Compound, Space group, Case, Method, Result
Sr2CaI6 (strontium calcium iodide), C2/m, -, r2SCAN+rVV10, distance to the convex hull 14 meV per atom; atomization energy per atom 3.55 eV per atom; density ρ 4.12 g/cm^3; energy of formation including the spin-orbit interaction -1.880 eV per atom
CsYMo2O8, P2/c, "(100) surface, ending in half a plane of Cs over O", r2SCAN, average surface stress (fxx + fyy)/2 (positive in tension) -0.2 N/m